## WSSe, freestanding sheet
r2SCAN+SOC results
ionization energy: 5.34 eV

## NaAgF2(100) [C2/m], 13.6 Å thick layer
DFT (PBEsol) results
ionization energy: 5.83 eV